First-principles data

compound; space group; system; measured; method; remark; result
Mg4ZnSeTe4; I-4m2, No. 119; fixed Cd4ZnSeTe4 cell; -; r2SCANh; -; calculated VBM–CBM gap 2.85 eV
Mo2SSe3; Pmm2; -; -; r2SCAN+rVV10; doubtful: it includes the strain energy of another functional's geometry; relative energy E_rel (reference: P21/m ordering) 0.670 meV per atom
Mn4P3; C2/m; -; -; r2SCAN; -; "density of electronic states g(E) within roughly 0.4 eV on either side of the Fermi level 0.523 states/eV per atom; spin polarization near E_F -18.35 %; largest atomic spin magnetic moment 3.330 μ_B"
C10H5ClO3; P-1; at 6 GPa; -; DD-r2SCANH; -; calculated VBM–CBM gap 4.66 eV
C3H9ClSi; P21/m, No. 11; -; -; HSE06+BSE; -; "binding energy of the first direct exciton 1.606 eV; spectral position of the lowest-energy bright exciton 5.642 eV; n at 589 nm including e–h interaction 1.696"
BaCaAg2As2; P-3m1, No. 164; -; -; PBEsol; -; volume per atom 24.1 Å3/atom
CaCdTi4O8; Amm2; -; -; PBEsol+DMFT; -; "largest screened d-shell local moment in the paramagnetic phase 0.270 μ_B; largest equal-time local magnetic moment of any d shell 1.359 μ_B; quasiparticle mass enhancement factor m*/m_b 1.455"
MgCoZn2O6; R3, No. 146; at 5 gigapascals; -; LDA; -; calculated VBM–CBM gap 0.00 eV
CaZrSiGeO7; P1, No. 1; (001) in-plane biaxial strain of -0.8%; -; PET-OMat-S (machine-learned potential); -; "E_strain 1.106 meV per atom; direction-averaged in-plane stress σ_ip (positive for tension) -1.665 GPa"
Ag3Cd; Pm-3m, No. 221; -; -; HSE06; -; calculated VBM–CBM gap 0.00 eV
Mn2Fe3Al4; P-3m1, No. 164; -; -; PBEsol; -; bulk elastic modulus 161 GPa
Nb3MoAl2B2; P3m1, No. 156; -; -; HISS; -; calculated VBM–CBM gap 0.00 eV
Ta3W4; I4/mmm, No. 139; -; -; PBEsol; -; bulk elastic modulus 272 GPa
Nb2Ni3Si4; P-3m1; -; -; PBEsol; -; formation energy from the elements -0.34 eV/atom
Ti3Pd2PtGe2Si; Amm2, No. 38; -; -; PBEsol; -; volume per atom 15.0 Å3/atom
MgLa2TaO6; R-3, No. 148; (11-20) in-plane biaxial strain of -3%; -; PET-MAD-S 1.6 (machine-learned potential); -; "E_strain 19.39 meV per atom; direction-averaged in-plane stress σ_ip (positive for tension) -8.729 GPa"
Ruddlesden-Popper Sr2TiO4; -; -; -; PBEsol+U; doubtful; m_e* 0.67 mₑ
NbWCN; P3m1, No. 156; at 12 gigapascals; -; SevenNet-0 (machine-learned potential); -; volume per atom 10.6 Å3/atom
CrVNbN3; I4mm; on the lattice of CrTiNbN3; -; LDA; -; "density of electronic states g(E) within roughly 0.2 eV on either side of the Fermi level 0.659 states/eV per atom; spin polarization near E_F -10.64 %; largest atomic spin magnetic moment 1.730 μ_B; magneto-crystalline anisotropy energy per atom (positive values indicate an easy axis) 0.017 meV per atom; uniaxial magnetocrystalline anisotropy constant K_u (positive for easy axis) 0.285 MJ/m³; orbital moment m_orb of the most strongly magnetic element -0.035 μ_B"
RhSnTe; P21/c, No. 14; -; -; mTASK; -; "strong optical absorption onset E_onset at 10 μm⁻¹ 1.113 eV; reflectivity R(λ = 589 nm) 46.77 %; refractive index n (λ = 589 nm) 4.476; extinction coefficient at 589 nm 1.910; refractive index n (λ = 193 nm) 1.470; extinction coefficient at 193 nm 2.317"
LiGaSe2; Pccm, No. 49; -; -; rev-vdW-DF2; -; formation energy from the elements -0.80 eV/atom
Fe5Ni6Al; Immm, No. 71; uniaxial ε_[001] = +1.5%, ε_⊥ = 0; -; r2SCAN; -; "density of electronic states g(E) within roughly 0.4 eV on either side of the Fermi level 0.594 states/eV per atom; spin polarization near E_F -49.58 %; largest atomic spin magnetic moment 2.968 μ_B"
cubic Cs2TiI6; -; -; -; PET-MAD-S 1.6 (machine-learned potential); -; volume per atom 43.0 Å3/atom
RbLiH2Br2Cl2; C2, No. 5; -1.2% [010] uniaxial strain; -; HSE06; -; "calculated direct band gap 5.625 eV; directionally averaged hole effective mass (harmonic mean) 2.017 mₑ"
Ti4Mo3; I4/mmm; on the lattice of V4Mo3; -; PBEsol; -; density of electronic states g(E) within roughly 0.2 eV on either side of the Fermi level 1.362 states/eV per atom
Pd5AuBi4; Immm, No. 71; under +2.25% shear between [010] and [001]; -; r2SCAN; -; "density of electronic states g(E) within roughly 0.2 eV on either side of the Fermi level 0.445 states/eV per atom; E_strain 0.494 meV per atom; τ_shear 0.329 GPa"
epsilon-TiO; -; -; -; PBEsol; -; "density of electronic states g(E) within roughly 0.2 eV on either side of the Fermi level 0.154 states/eV per atom; shear modulus (VRH average) 143.6 GPa; Young's modulus (Voigt–Reuss–Hill average) 358.8 GPa; C11 414.8 GPa; C12 145.4 GPa; C13 148.3 GPa"
AlPb2NbO6; Amm2; -; -; r2SCAN; doubtful; m_e* 1.29 mₑ
BaIrSiO6; P312, No. 149; -; -; v2-sregTM; doubtful: the run may have ended in a false, metastable or unconverged electronic or spin state; net spin moment 0.29 Bohr magnetons per atom
CoNiAl2; Pmma, No. 51; (010) in-plane biaxial strain of +2%; -; LAK; -; calculated VBM–CBM gap 0.00 eV
CdAs2; I4122, No. 98; (110) in-plane biaxial strain of -1%; unstrained CdAs2 (I4122): band gap 1.0 eV (298 K); sX-LDA; -; calculated VBM–CBM gap 0.73 eV
V2CrS4Se2; P3m1, No. 156; -; -; rMS-RPBEl; -; "density of electronic states g(E) within roughly 0.2 eV on either side of the Fermi level 0.245 states/eV per atom; spin polarization near E_F -34.68 %; largest atomic spin magnetic moment 0.962 μ_B"